Simulation summary

MoVS2Te2 (P3m1) was studied in DFT-LDA, where its density of electronic states g(E) within roughly 0.4 eV on either side of the Fermi level equals 0.408 states/eV per atom, its spin polarisation of the electronic states near the Fermi level equals -17.76 % and its highest spin moment of any atom equals 0.565 Bohr magnetons. A neutral Hf-on-Ta antisite in HfTaNb2C4 (P4mm) (32-atom cell) was studied in r²SCAN+SOC, where its density of electronic states g(E) within roughly 0.4 eV on either side of the Fermi level equals 0.281 states/eV per atom. A neutral sulfur-site vacancy (site 4 of 4) in NbW2SnS8 (P-6m2) (36-atom cell) was studied in GFN1-xTB (tight binding) (remark: doubtful: it relaxed to a cell whose proportions differ from the given one's by over 8%), where its density of electronic states g(E) within roughly 0.4 eV on either side of the Fermi level equals 0.311 states/eV per atom. Within DFT-LDA, cobalt on the nickel site (site 1 of 2) in Ni2GeSi (P2_1/m) (25% Co) is found to have a density of electronic states g(E) within roughly 0.4 eV on either side of the Fermi level of 0.300 states/eV per atom.